DFT results

Crystal	Space group	Case	Functional	Result
calcite-type indium borate	-	uniaxial strain ∥ [1-100]: -2%	PBEsol	electron effective mass 0.44 m_0
HfMn2O9Sr3	No. 164	-	HSE06	net spin moment 0.00 μB/atom
AuLa2Li5Y4	No. 139	-	r²SCAN	density 4.572 g cm⁻³; mean distance to the closest neighbouring atom 3.205 Å; lattice constant a 5.168 Å; lattice parameter c 23.52 Å; average distance from the Au site to its 8 nearest neighbors 3.123 Å
CdCo4Mg2O7	No. 160	-	MACE-MPA-0 (machine-learned potential)	mean atomic volume 12.8 Å³/atom
Mo2O8TaV	No. 156	-	r2SCAN+rVV10	density 6.762 g cm⁻³; mean distance to the closest neighbouring atom 2.023 Å; lattice constant a 2.835 Å; lattice parameter c 19.46 Å; average distance from the O site to its 3 nearest neighbors 2.023 Å
ordered Cd0.25Zn0.75Se0.75Te0.25	No. 46	-	Stillinger-Weber (force field)	mean atomic volume 25.4 Å³/atom
Sc3GeN	Pm-3m	at 12 GPa	r²SCAN	mean density of states in a window of roughly ±0.2 eV centred on E_F 0.499 states/eV per atom
MnMoO6Sc2	No. 146	-	PET-OMat-S (machine-learned potential)	lowest Γ-point phonon frequency excluding acoustic modes (imaginary reported as negative) 150.4 cm-1